Crystal & Symmetry & Theory & Result & observed \\
\hline
La3Li3Bi2Sb2 & I-4 & PBEsol & volumetric mass density 7.330 g/cm3; mean NN distance 2.844 Å; a-axis lattice constant 9.987 Å; lattice constant c 9.986 Å; avg. distance from Bi to its 3 NNs 2.780 Å; avg. distance from Sb to its 3 NNs 2.758 Å & - \\
PbGeN6Br2 & Pm & PBEsol & volumetric mass density 5.013 g/cm3; mean NN distance 1.749 Å; a-axis lattice constant 5.683 Å; b-axis lattice constant 4.022 Å; lattice constant c 7.668 Å; lattice angle β of the conventional cell 98.21 degrees & - \\
Sr5Nb4O15 & P-3m1 & HSE06 & volumetric mass density 5.475 g/cm3; mean NN distance 2.047 Å; a-axis lattice constant 5.653 Å; lattice constant c 11.51 Å; avg. distance from Sr to its 12 NNs 2.839 Å & Sr5Nb4O15 (phase not stated): density 5.49 g/cm³ (from XRD lattice parameters) \\
Hf2TiVMo8 & P-4m2 & r2SCAN & volumetric mass density 9.832 g/cm3; mean NN distance 2.777 Å; a-axis lattice constant 5.270 Å; lattice constant c 7.439 Å; avg. distance from V to its 16 NNs 3.117 Å; avg. distance from Hf to its 16 NNs 3.123 Å & - \\
MnCo2Fe3 & P-3m1 & PBEsol & volumetric mass density 8.622 g/cm3; mean NN distance 2.418 Å; a-axis lattice constant 3.954 Å; lattice constant c 4.842 Å; avg. distance from Co to its 8 NNs 2.422 Å; avg. distance from Mn to its 8 NNs 2.420 Å & - \\
Pb4SO7 & R3 & r2SCAN & volumetric mass density 9.631 g/cm3; mean NN distance 2.227 Å; a-axis lattice constant 7.935 Å; lattice constant c 9.228 Å; avg. distance from O to its 3 NNs 2.242 Å; avg. distance from S to its 3 NNs 2.530 Å & - \\
Ca3MgCuSe5 & Imm2 & r2SCAN & volumetric mass density 4.276 g/cm3; mean NN distance 2.793 Å; a-axis lattice constant 4.027 Å; b-axis lattice constant 5.762 Å; lattice constant c 20.18 Å; avg. distance from Mg to its 6 NNs 2.837 Å & - \\
SrCa5Ga4P8 & C2 & HSE06 & volumetric mass density 3.291 g/cm3; mean NN distance 2.543 Å; a-axis lattice constant 12.77 Å; b-axis lattice constant 9.884 Å; lattice constant c 6.515 Å; lattice angle β of the conventional cell 90.92 degrees & - \\
AgAu3Hg2O8 & P-1 & r2SCAN & volumetric mass density 11.03 g/cm3; mean NN distance 2.062 Å; a-axis lattice constant 6.003 Å; b-axis lattice constant 6.026 Å; lattice constant c 6.630 Å; avg. distance from Ag to its 4 NNs 2.018 Å & - \\
Ca2Ta3NbRu6 & I4mm & r2SCAN & volumetric mass density 10.65 g/cm3; mean NN distance 2.722 Å; a-axis lattice constant 4.498 Å; lattice constant c 20.39 Å; avg. distance from Nb to its 8 NNs 2.703 Å; avg. distance from Ta to its 8 NNs 2.702 Å & - \\
TaTi4WRu6 & Imm2 & r2SCAN & volumetric mass density 10.95 g/cm3; mean NN distance 2.640 Å; a-axis lattice constant 4.338 Å; b-axis lattice constant 6.236 Å; lattice constant c 13.04 Å; avg. distance from Ta to its 8 NNs 2.667 Å & - \\
Sc6CuAuAl4 & I4/mmm & r2SCAN & volumetric mass density 4.659 g/cm3; mean NN distance 2.892 Å; a-axis lattice constant 4.773 Å; lattice constant c 19.97 Å; avg. distance from Cu to its 8 NNs 2.870 Å; avg. distance from Au to its 8 NNs 2.870 Å & - \\
MgCdCu3Ga & P6_3mc & r2SCAN & volumetric mass density 7.539 g/cm3; mean NN distance 2.595 Å; a-axis lattice constant 5.069 Å; lattice constant c 7.862 Å; avg. distance from Mg to its 16 NNs 2.952 Å; avg. distance from Cd to its 16 NNs 2.951 Å & - \\
TiNb3NiCu3 & Pmm2 & r2SCAN & volumetric mass density 8.144 g/cm3; mean NN distance 2.591 Å; a-axis lattice constant 3.021 Å; b-axis lattice constant 6.703 Å; lattice constant c 5.799 Å; avg. distance from Ti to its 14 NNs 2.893 Å & - \\
K2MgZrSe3S & Pm & r2SCAN & volumetric mass density 3.773 g/cm3; mean NN distance 2.812 Å; a-axis lattice constant 6.907 Å; b-axis lattice constant 3.945 Å; lattice constant c 7.826 Å; lattice angle β of the conventional cell 107.2 degrees & - \\
ZrSn3O8 & I-42m & HSE06 & volumetric mass density 7.003 g/cm3; mean NN distance 2.003 Å; a-axis lattice constant 5.031 Å; lattice constant c 10.78 Å; avg. distance from Zr to its 4 NNs 2.083 Å; avg. distance from Sn to its 4 NNs 2.003 Å & - \\
Cd3HgO4 & Pmmm & r²SCAN+D3(BJ) & volumetric mass density 9.341 g/cm3; mean NN distance 2.349 Å; a-axis lattice constant 3.361 Å; b-axis lattice constant 4.725 Å; lattice constant c 6.738 Å; avg. distance from Hg to its 2 NNs 2.362 Å & - \\
Mg6Pt8ZnCd & Cmmm & r2SCAN & volumetric mass density 12.62 g/cm3; mean NN distance 2.726 Å; a-axis lattice constant 5.908 Å; b-axis lattice constant 14.23 Å; lattice constant c 5.898 Å; avg. distance from Zn to its 12 NNs 2.793 Å & - \\
YLu2AlN & P4/mmm & r2SCAN & volumetric mass density 7.812 g/cm3; mean NN distance 2.521 Å; avg. distance from Y to its 2 NNs 2.372 Å; avg. distance from Lu to its 2 NNs 2.318 Å & - \\
Cs3Ag3As2 & R-3m & HSE06 & volumetric mass density 5.317 g/cm3; mean NN distance 3.016 Å; a-axis lattice constant 6.520 Å; lattice constant c 22.20 Å; avg. distance from As to its 3 NNs 2.546 Å & - \\
PtPdV6Si3Ge & Pm & r2SCAN & volumetric mass density 7.794 g/cm3; mean NN distance 2.473 Å; a-axis lattice constant 5.260 Å; b-axis lattice constant 4.053 Å; lattice constant c 7.667 Å; lattice angle β of the conventional cell 95.19 degrees & - \\
Sr2Zn2In5Ga & Amm2 & r2SCAN & volumetric mass density 6.325 g/cm3; mean NN distance 2.818 Å; a-axis lattice constant 6.498 Å; b-axis lattice constant 6.482 Å; lattice constant c 11.84 Å; mean shortest distance from In to any other atom 2.738 Å & - \\
Cd2SnSeS3 & P1 & HSE06 & volumetric mass density 4.563 g/cm3; mean NN distance 2.467 Å; a-axis lattice constant 5.669 Å; b-axis lattice constant 5.722 Å; lattice constant c 7.011 Å; avg. distance from Se to its 3 NNs 2.620 Å & - \\
Ti4CoIr3As4 & P-43m & HSE06 & volumetric mass density 9.621 g/cm3; mean NN distance 2.460 Å; a-axis lattice constant 5.794 Å; avg. distance from Ir to its 8 NNs 2.534 Å; avg. distance from Co to its 8 NNs 2.435 Å & - \\
V3Te4Se2 & Cm & r²SCAN+D3(BJ) & volumetric mass density 6.630 g/cm3; mean NN distance 2.524 Å; a-axis lattice constant 13.98 Å; b-axis lattice constant 3.479 Å; lattice constant c 9.198 Å; lattice angle β of the conventional cell 113.1 degrees & - \\
CoCuAu4Sn8 & P-1 & r2SCAN & volumetric mass density 9.994 g/cm3; mean NN distance 2.649 Å; a-axis lattice constant 6.717 Å; b-axis lattice constant 6.783 Å; lattice constant c 8.010 Å; avg. distance from Co to its 8 NNs 2.643 Å & - \\
SrLaCa2Au4Ga4 & C2/m & PBEsol & volumetric mass density 8.624 g/cm3; mean NN distance 2.806 Å; a-axis lattice constant 16.73 Å; b-axis lattice constant 4.542 Å; lattice constant c 7.886 Å; lattice angle β of the conventional cell 118.1 degrees & - \\
KRbCoF6 & F-43m & r2SCAN & volumetric mass density 3.414 g/cm3; mean NN distance 2.096 Å; a-axis lattice constant 8.334 Å; avg. distance from Rb to its 12 NNs 2.956 Å; avg. distance from K to its 12 NNs 2.956 Å & - \\
WPd3Au & Cm & r2SCAN & volumetric mass density 15.19 g/cm3; mean NN distance 2.727 Å; a-axis lattice constant 8.816 Å; b-axis lattice constant 3.889 Å; lattice constant c 6.260 Å; lattice angle β of the conventional cell 134.5 degrees & - \\
Sb2ScBiSe3Te3 & Pm & r²SCAN+D3(BJ) & volumetric mass density 6.224 g/cm3; mean NN distance 2.836 Å; a-axis lattice constant 7.245 Å; b-axis lattice constant 4.123 Å; lattice constant c 20.09 Å; lattice angle β of the conventional cell 96.64 degrees & - \\
Mg2GePbP4 & I-4 & r2SCAN & volumetric mass density 3.890 g/cm3; mean NN distance 2.421 Å; a-axis lattice constant 5.846 Å; lattice constant c 11.30 Å; avg. distance from Mg to its 4 NNs 2.543 Å & - \\
Ca2Pd2TeSeO12 & C2 & HSE06 & volumetric mass density 5.126 g/cm3; mean NN distance 1.923 Å; a-axis lattice constant 11.32 Å; b-axis lattice constant 8.758 Å; lattice constant c 5.046 Å; lattice angle β of the conventional cell 116.4 degrees & - \\